wurtzite AlN [P63mc, hexagonal], Zr dopant on an Al site paired with a H interstitial (Zr_Al–H_i), charge +1, spin 1/2, about Cs symmetry, nucleus: N with 3 Al at 1.90 to 1.92 Å and 1 Zr at 2.09 Å, 2.19 Å from the atom with the most spin
functional: PBEsol on HSE06 geometries
remark: this charge is never the stable one
¹⁴N isotropic hyperfine coupling constant: 5.22 MHz
¹⁴N anisotropic hyperfine constant b (A∥ = a + 2b): 2.84 MHz
¹⁴N quadrupole coupling constant e²qQ/h: -0.76 MHz
N↑ − N↓ in the atom's Voronoi cell: 0.052 electrons